Computed values

formula & space group & functional & remark & ΔH$_{mix}$ relative to Sc$_3$CoAg$_2$ (Cmmm) and Sc$_3$FeAg$_2$ (Cmmm) [meV atom⁻¹] \\
\hline
Sc6FeCoAg4 & Amm2 & optB86b-vdW & doubtful: it includes the strain energy of another functional's geometry & 0.190 \\